Calculated properties

PBEsol ΔSCF on r2SCAN+rVV10 geometries run on dimerized Si(100) (2×1) fully covered by OH/H pairs, one per dimer, with the OH groups in line along one side of the row, Hf atom (bonded to 4 O, and to O of the surface) of intact adsorbed Hf(OMe)4, θ = 0.85 nm⁻² (remark: its lab check passed, but had no case like this; its calibration, in a metal, may not carry over; less sure for a transition metal in a compound) finished: Hf 4f7/2 XPS binding energy referred to the vacuum level of the surface before adsorption and calibrated to a single measured peak = 20.63 eV
r2SCAN ΔSCF on r2SCAN+rVV10 geometries run on am-SiO2 with a surface OH concentration of 4.1 per nm², Hf atom (in C12H33HfN4; bonded to 4 N, and to 2 O of the surface) of reacted Hf(NEtMe)4 (turned into C12H33HfN4 (with H from the slab, on O)), θ = 0.69 nm⁻² (remark: its lab check passed, but had no case like this; one small patch, and a learned potential made the glass; the surface is metastable, as it has a lower form; its calibration, in a metal, may not carry over; other products may be lower; less sure for a transition metal in a compound) finished: Hf 4f7/2 XPS binding energy referred to the vacuum level of the surface before adsorption and calibrated to a single measured peak = 20.27 eV
HSE06 ΔSCF on r2SCAN+rVV10 geometries run on fluorinated monoclinic HfO2(-111), with 18.3 F per nm², surface Hf atom (bonded to 5 F and O, and to O of the adsorbate; 0.8 Å below the adsorbate-free surface's top heavy atom) beside intact adsorbed acetylacetone (enol), coverage 0.76 per nm² (remark: its lab check passed, but had no case like this; the surface is metastable, as it has a lower form; its calibration, in a metal, may not carry over; a bond of the surface opens; less sure for a transition metal in a compound) finished: Hf 4f7/2 XPS binding energy referred to the vacuum level of the surface before adsorption and calibrated to a single measured peak = 25.83 eV
PBEsol ΔSCF on r2SCAN+rVV10 geometries run on F/a-Al2O3 at 7.2 F atoms nm⁻², Hf atom (in Cl3Hf; bonded to 3 Cl, and to 2 F and O of the surface) of reacted HfCl4 (split into Cl3Hf (on F and O) and Cl (on Al)), θ = 0.90 nm⁻² (remark: its lab check passed, but had no case like this; one small patch, and a learned potential made the glass; the surface is metastable, as it has a lower form; its calibration, in a metal, may not carry over; other products may be lower; less sure for a transition metal in a compound) finished: Hf 4f7/2 XPS binding energy referred to the vacuum level of the surface before adsorption and calibrated to a single measured peak = 23.52 eV